| Compound | Symmetry | System | Method | Remark | Result |
|---|---|---|---|---|---|
| niobium diselenide | Cm | - | r2SCAN+D3(BJ) | - | density of states within about 0.4 eV of the Fermi energy 0.710 states/eV per atom |
| Nb2CN | P6_3/mmc | substitutional phosphorus on the carbon site, 1 out of 8 | HSE06 hybrid DFT | - | density of states within about 0.4 eV of the Fermi energy 0.332 states/eV per atom |
| YRu2Zn2C | P4/mmm | neutral hydrogen in an interstitial position, 24-atom host supercell | HSE06 hybrid DFT | - | density of states within about 0.4 eV of the Fermi energy 0.310 states/eV per atom |
| Ni3In | Pm-3m | Sc substituting for Ni, 1 in 24 | r2SCAN meta-GGA | - | density of states within about 0.4 eV of the Fermi energy 0.775 states/eV per atom; spin polarisation near the Fermi level -37.63 %; M_tot per cell 4.643 μ_B; largest atomic spin magnetic moment 0.444 μ_B |
| Ca2AgAl7 | P-4m2 | substitutional copper on the silver site, 1 out of 4 | r2SCAN meta-GGA | - | density of states within about 0.4 eV of the Fermi energy 0.235 states/eV per atom |
| BaLaCuO4 | I4mm | - | SOGGA | - | density of states within about 0.4 eV of the Fermi energy 0.284 states/eV per atom |
| SnMoS2Se2 | P1 | substitutional antimony on the sulfur site (site 1 of 4), 1 out of 12 | DFT-LDA | - | density of states within about 0.4 eV of the Fermi energy 0.342 states/eV per atom |
| La2IrRu2Ni | C2/m | - | N12 | - | density of states within about 0.4 eV of the Fermi energy 0.876 states/eV per atom; mixing energy relative to La2Ru3Ni and La2Ir3Ni in the R-3m structure -2.699 meV per atom |
| NbWMo2C2 | P21 | - | DFT (PBEsol) | - | density of states within about 0.4 eV of the Fermi energy 0.490 states/eV per atom; polycrystalline shear modulus in the Voigt-Reuss-Hill approximation 163.3 GPa; Young's modulus (Voigt–Reuss–Hill average) 417.0 GPa; Voigt-Reuss-Hill Poisson ratio ν_VRH 0.277; longitudinal wave velocity of the polycrystalline aggregate 6.979 km s⁻¹; polycrystalline transverse sound velocity 3.878 km s⁻¹ |
| AgCu4F8 | C2/m | - | r2SCAN meta-GGA | doubtful: the average over energy may be far from the value at the Fermi level itself, and can even change the other way | density of states within about 0.4 eV of the Fermi energy 0.368 states/eV per atom; spin polarisation near the Fermi level -100 % |
| Ca2IrRh3 | R-3m | neutral rhodium vacancy, 24-atom host supercell | HSE06 hybrid DFT | doubtful: the average over energy may be far from the value at the Fermi level itself, and can even change the other way | density of states within about 0.4 eV of the Fermi energy 0.476 states/eV per atom |
| Ta2MoSi2C5 | P3m1 | neutral antisite tantalum on the molybdenum sublattice, 40-atom host supercell | r2SCAN+SOC | - | density of states within about 0.4 eV of the Fermi energy 0.389 states/eV per atom |
| WPtAl | I-4m2 | - | r2SCAN meta-GGA | - | density of states within about 0.4 eV of the Fermi energy 0.443 states/eV per atom |
| Sr2HfBiO6 | P21/c | - | r2SCAN meta-GGA | doubtful: a missing or small moment may come from starting with too little spin, or none | density of states within about 0.4 eV of the Fermi energy 0.212 states/eV per atom |
| TaRhAl2 | P4/mmm | substitutional titanium on the tantalum site, 1 out of 8 | TPSS | - | density of states within about 0.4 eV of the Fermi energy 0.338 states/eV per atom |
| Ta3W3B4 | C2 | neutral B vacancy (site 3 of 3), 30-atom cell | DFT (PBEsol) | - | density of states within about 0.4 eV of the Fermi energy 0.314 states/eV per atom |
| Sr8RhAu2 | C2/m | - | HSE06 hybrid DFT | - | density of states within about 0.4 eV of the Fermi energy 0.574 states/eV per atom |
| TiSi2 | P3212 | Mo substituting for Si, 1 in 18 | DFT (PBEsol) | - | density of states within about 0.4 eV of the Fermi energy 0.482 states/eV per atom |
| MgPtAs | F-43m | - | PBEsol+SOC | - | density of states within about 0.4 eV of the Fermi energy 0.422 states/eV per atom |
| PdNi2InSb | P3m1 | - | AM05 | - | density of states within about 0.4 eV of the Fermi energy 0.547 states/eV per atom |
| Sc8Se | P-62m | neutral Sc vacancy (12-fold site), 27-atom cell | DFT (PBEsol) | - | density of states within about 0.4 eV of the Fermi energy 1.256 states/eV per atom |
| Pd2AuSn | P4/mmm | - | vdW-DF2 | - | density of states within about 0.4 eV of the Fermi energy 0.514 states/eV per atom |
| Ta8Pd | I4/mmm | - | HSE03 | - | density of states within about 0.4 eV of the Fermi energy 0.714 states/eV per atom |
| Ta3MoC2 | P3m1 | - | DFT (PBEsol) | - | density of states within about 0.4 eV of the Fermi energy 0.333 states/eV per atom |
| RuPtNi2Si8 | P-1 | neutral nickel vacancy, 36-atom host supercell | r2SCAN meta-GGA | - | density of states within about 0.4 eV of the Fermi energy 0.258 states/eV per atom |
| HfZrGa6 | P4/mmm | neutral antisite hafnium on the gallium sublattice (next to 8 Ga and 4 Zr), 32-atom host supercell | DFT (PBEsol) | - | density of states within about 0.4 eV of the Fermi energy 0.379 states/eV per atom |
| Ca4MgGa3 | P4/mmm | - | TM | - | density of states within about 0.4 eV of the Fermi energy 0.480 states/eV per atom |
| BaAu2Sn | R-3m | - | MS-PBEl | - | density of states within about 0.4 eV of the Fermi energy 0.451 states/eV per atom |
| Ru7CuAl6 | P4/mmm | Cd substituting for Al (site 1 of 3), 8.33% Cd | vdW-DF3-opt1 | - | density of states within about 0.4 eV of the Fermi energy 0.930 states/eV per atom |
| Zr2CoPd3Ge3 | Amm2 | - | r2SCAN meta-GGA | - | density of states within about 0.4 eV of the Fermi energy 0.605 states/eV per atom |
| La3Zn2Ga | P4/mmm | substitutional silver on the zinc site, 1 out of 8 | vdW-DF | - | density of states within about 0.4 eV of the Fermi energy 0.919 states/eV per atom |
| Zr4AuIn3 | P4/mmm | substitutional tantalum on the zirconium site (next to 8 In and 4 Zr), 1 out of 16 | DFT (PBEsol) | - | density of states within about 0.4 eV of the Fermi energy 0.662 states/eV per atom |